First-principles data

[r2SCAN+rVV10 with HSE06 band edges] monoclinic Ag2CdSiTe2Se2 [C2, no. 5], V_Te, optimal growth conditions for forming the defect: defect formation energy at the valence band maximum (q = +2) = 1.20 eV, defect formation energy at the valence band maximum (q = +1) = 1.82 eV, defect formation energy at the valence band maximum (q = 0) = 1.63 eV, defect formation energy at the valence band maximum (q = -1) = 2.56 eV, defect formation energy at the valence band maximum (q = -2) = 3.70 eV
[r2SCAN with HSE06 band edges] tetragonal bismuth copper oxyselenide [P4/nmm, no. 129], N_O, optimal growth conditions for forming the defect: defect formation energy at the valence band maximum (q = 0) = 2.44 eV, defect formation energy at the valence band maximum (q = -1) = 2.44 eV
[r2SCAN+rVV10] rhombohedral Bi2GeSe4 [R-3m, no. 166], (0001) slab, top layer Se, then Bi: surface energy per unit area = 0.15 J/m^2
[r2SCAN with HSE06 band edges] tetragonal BTO [P4mm, no. 99], H_i (remark: By its imaginary polar vibration the perfect crystal would distort at 0 K, and these numbers are for the undistorted form): donor ionization energy (1+/0) = 0.00 eV